First-principles data

Within rMS-RPBEl, the GaPdY2 (110) surface in Fm-3m (12.4 Å film) is found to have an electronic DOS in a window of about ±0.2 eV centered on the Fermi energy of 0.742 states/eV per atom.

The (11-20) surface of Al2PAs in R-3m (9.0 Å film) was studied in SCAN+rVV10, where its electronic DOS in a window of about ±0.2 eV centered on the Fermi energy equals 0.122 states/eV per atom.

the Al5Ti2 (100) surface in C2/m (11.3 Å film) was studied in r2SCAN, where its electronic DOS in a window of about ±0.2 eV centered on the Fermi energy equals 0.666 states/eV per atom.

Within HSE12s, the CrV5 (10-10) surface in P63/mmc (12.8 Å film) is found to have an electronic DOS in a window of about ±0.2 eV centered on the Fermi energy of 0.524 states/eV per atom.

The (010) surface of Ag2GeSbS4 in Pmn21 (12.0 Å film) was studied in r2SCAN+D3(BJ)-ATM, where its electronic DOS in a window of about ±0.2 eV centered on the Fermi energy equals 0.132 states/eV per atom.

Within r2SCAN, the (0001) surface of FeCo4 in P-3m1 (20.2 Å film) is found to have an electronic DOS in a window of about ±0.2 eV centered on the Fermi energy of 0.777 states/eV per atom, a spin polarisation in the vicinity of the Fermi level of -67.65 % and a largest single-site spin moment (m_max) of 2.854 μ_B.

A (001)-oriented slab of IrScTi (about 8 Å thick (on the ordered crystal's own axes), with Zr for the outermost Sc) was studied in HSEsol, where its electronic DOS in a window of about ±0.2 eV centered on the Fermi energy equals 0.647 states/eV per atom.

Within r2SCAN, a (11-20) film of TiMoC (about 8 Å thick, with Zr for the outermost Ti) is found to have an electronic DOS in a window of about ±0.2 eV centered on the Fermi energy of 0.671 states/eV per atom.

Within HSE12s, the Al3AuPt2Zr3 (10-10) surface in P-62m (17.7 Å film) is found to have an electronic DOS in a window of about ±0.2 eV centered on the Fermi energy of 0.390 states/eV per atom.

A (001)-oriented slab of AgIrMoW (about 10 Å thick (on the ordered crystal's own axes), with Ta for the outermost Mo) was studied in PBEsol, where its electronic DOS in a window of about ±0.2 eV centered on the Fermi energy equals 0.666 states/eV per atom.

the Co5W (10-10) surface in P-62m (11.3 Å film) was studied in r2SCAN, where its electronic DOS in a window of about ±0.2 eV centered on the Fermi energy equals 0.990 states/eV per atom, its spin polarisation in the vicinity of the Fermi level equals -31.82 % and its largest single-site spin moment (m_max) equals 1.862 μ_B.

The (110) surface of Zr2Co2Sn in Cmmm (14.9 Å film) was studied in HSE06, where its electronic DOS in a window of about ±0.2 eV centered on the Fermi energy equals 0.600 states/eV per atom.

Within TASK, Nb3Pd in Cmmm is found to have an electronic DOS in a window of about ±0.2 eV centered on the Fermi energy of 0.769 states/eV per atom and an avg. Fermi velocity v_F of 5.092 10⁵ m/s.

the Ca2In3Pd2 (100) surface in C2/m (9.5 Å film) was studied in HSE06, where its electronic DOS in a window of about ±0.2 eV centered on the Fermi energy equals 0.434 states/eV per atom.

Within HSE06, the SSc2 (10-10) surface in P63/mmc (5.9 Å film) is found to have an electronic DOS in a window of about ±0.2 eV centered on the Fermi energy of 0.715 states/eV per atom.

Within PBEsol, the VW8 (110) surface in I4/mmm (6.6 Å film) is found to have an electronic DOS in a window of about ±0.2 eV centered on the Fermi energy of 0.905 states/eV per atom.

the CaLaSe2 (001) surface in I41/amd (8.9 Å film) was studied in HISS (remark: doubtful: the k-mesh, or the interpolation on it, may be too coarse), where its electronic DOS in a window of about ±0.2 eV centered on the Fermi energy equals 0.231 states/eV per atom.

Within v2-sregTM, the Ir2La3PtSn3 (10-10) surface in P-62m (6.5 Å film) is found to have an electronic DOS in a window of about ±0.2 eV centered on the Fermi energy of 0.645 states/eV per atom.

the CaGaRh2Si (100) surface in P4/nmm (8.2 Å film) was studied in HISS, where its electronic DOS in a window of about ±0.2 eV centered on the Fermi energy equals 0.278 states/eV per atom.

Within PBEsol, a (10-10)-oriented slab of AuScSn (about 8 Å thick (on the ordered crystal's own axes), with Pd for the outermost Au) is found to have an electronic DOS in a window of about ±0.2 eV centered on the Fermi energy of 0.698 states/eV per atom.

Within PBEsol, AlAuTi in I4mm is found to have an electronic DOS in a window of about ±0.2 eV centered on the Fermi energy of 0.547 states/eV per atom and an avg. Fermi velocity v_F of 3.969 10⁵ m/s.

Within HSE06, the Ba2Bi2In3 (100) surface in C2/m (5.8 Å film) is found to have an electronic DOS in a window of about ±0.2 eV centered on the Fermi energy of 0.268 states/eV per atom.

Within r2SCAN, the Ge2MgPdSr (100) surface in I-4m2 (6.4 Å film) (remark: doubtful) is found to have an electronic DOS in a window of about ±0.2 eV centered on the Fermi energy of 0.474 states/eV per atom.

Within r2SCAN+rVV10, the Al5Ni (110) surface in P4/mmm (7.9 Å film) (remark: doubtful) is found to have an electronic DOS in a window of about ±0.2 eV centered on the Fermi energy of 0.457 states/eV per atom.

Within HISS, a (100)-oriented slab of Ag3Au4Pd (about 10 Å thick ({110} on the underlying tetragonal axes), with Cd for the outermost Ag) (remark: doubtful) is found to have an electronic DOS in a window of about ±0.2 eV centered on the Fermi energy of 0.220 states/eV per atom.

Within HISS, Ag5La4Sr in P4/mmm is found to have an electronic DOS in a window of about ±0.2 eV centered on the Fermi energy of 0.615 states/eV per atom.

the PtRu4Sc5 (101) surface in P4/mmm (6.2 Å film) was studied in HSE06, where its electronic DOS in a window of about ±0.2 eV centered on the Fermi energy equals 0.347 states/eV per atom.

AuIrLa3 in Cmcm was studied in HSEsol, where its electronic DOS in a window of about ±0.2 eV centered on the Fermi energy equals 0.639 states/eV per atom.

Within LDA, AsC2SiTi4 in P-6m2 is found to have an electronic DOS in a window of about ±0.2 eV centered on the Fermi energy of 0.449 states/eV per atom.

CoSi2WZr in I-4m2 was studied in HISS, where its electronic DOS in a window of about ±0.2 eV centered on the Fermi energy equals 0.320 states/eV per atom, its spin polarisation in the vicinity of the Fermi level equals -1.02 % and its largest single-site spin moment (m_max) equals 1.937 μ_B.

Within PBEsol, the Co3Ru2 (110) surface in Immm (8.4 Å film) is found to have an electronic DOS in a window of about ±0.2 eV centered on the Fermi energy of 1.371 states/eV per atom, a spin polarisation in the vicinity of the Fermi level of -28.93 % and a largest single-site spin moment (m_max) of 1.662 μ_B.

Within PBEsol, the Al3FeLa3Si2 (10-10) surface in P-62m (12.2 Å film) is found to have an electronic DOS in a window of about ±0.2 eV centered on the Fermi energy of 0.438 states/eV per atom.